Simulation summary

Task: estimate the TM result for a neutral vacancy on the molybdenum sublattice in MoPd$_{2}$Au$_{2}$ [P$\bar{3}$m1] (35-atom host supercell).
Answer: density of states within about 0.4 eV of the Fermi energy 0.592 states/eV per atom

Task: estimate the r2SCAN meta-GGA result for Sc$_{6}$Te$_{3}$S$_{2}$ [C2].
Answer: heat of formation -1.41 eV atom⁻¹

Task: estimate the HSE06 hybrid DFT result for a neutral As interstitial in Ga6P2As3Sb [Pmm2] (24-atom cell, from the pure elements) (remark: doubtful: it includes the strain energy of another functional's geometry).
Answer: energy of formation 3.45 eV

Task: estimate the r2SCAN meta-GGA result for a neutral scandium antisite on the magnesium site in MgScCrS$_{4}$ [Imma] (28-atom host supercell).
Answer: total spin magnetic moment of the cell 13 μB and maximum atom-resolved spin moment 3.105 μB

Q: What does r2SCAN meta-GGA give for the (010) surface of Nb2NiAs [P21/m] (5.4 Å film)?
A: The density of states within about 0.2 eV of the Fermi energy is 0.746 states/eV per atom.

Q: What does rev-vdW-DF2 give for Ta$_{3}$WCu$_{4}$Al$_{4}$ [Cm]?
A: The density of states within about 0.4 eV of the Fermi energy is 0.419 states/eV per atom.

Task: estimate the PBEsol+DMFT result for Mn$_{4}$PSb$_{2}$As [Pm].
Answer: maximum dynamically screened moment of a d shell in the paramagnetic state 2.170 μB and largest instantaneous d-electron local moment 2.706 μB

Q: What does SOGGA give for a neutral vacancy on the niobium sublattice in Nb$_{2}$MoRu [P4/mmm] (pure-element reservoirs, 32-atom supercell) (remark: doubtful: it includes the strain energy of another functional's geometry)?
A: The energy of formation is 4.22 eV.

Q: What does r2SCAN meta-GGA give for VRh [Cmmm]?
A: The theoretical energy gap is 0.00 eV.

Task: estimate the HSE06 hybrid DFT result for a neutral vacancy on the sulfur sublattice (site 2 of 4) in Pb$_{6}$S$_{4}$SeTe [Cm] (pure-element reservoirs, 36-atom supercell) (remark: doubtful: it includes the strain energy of another functional's geometry).
Answer: energy of formation 2.07 eV

Q: What does MS2 give for Mg$_{3}$HgTeSe$_{3}$ [R3m] (remark: doubtful: it includes the strain energy of another functional's geometry)?
A: The mixing enthalpy with respect to P$\bar{4}$3m Mg$_{3}$HgTe$_{4}$ and P$\bar{4}$3m Mg$_{3}$HgSe$_{4}$ is 12.57 meV per atom.

Q: What does DFT (PBEsol) give for a neutral lead antisite on the potassium site in K$_{2}$CuPbN$_{6}$O$_{12}$ [Fmmm] (44-atom host supercell) (remark: doubtful)?
A: The total spin magnetic moment of the cell is 0.985 μB.

Q: What does HSE06 hybrid DFT give for NiAg$_{2}$Cu$_{4}$ [R3m]?
A: The density of states within about 0.2 eV of the Fermi energy is 0.305 states/eV per atom.

Task: estimate the DFT (PBEsol) result for a neutral H interstitial in Cu6CrO8 [Fm-3m] (30-atom cell, from the pure elements).
Answer: energy of formation 0.11 eV

Task: estimate the r2SCAN+D3(BJ) result for a neutral vanadium self-interstitial in VPd$_{3}$Au$_{12}$ [P4/mmm] (32-atom host supercell).
Answer: spin polarization near the Fermi level 8.33 %, total spin magnetic moment of the cell 3.071 μB and maximum atom-resolved spin moment 2.693 μB

Q: What does DFT-LDA give for Mg$_{2}$RuGa$_{3}$ [R$\bar{3}$m]?
A: The density of states within about 0.4 eV of the Fermi energy is 0.403 states/eV per atom.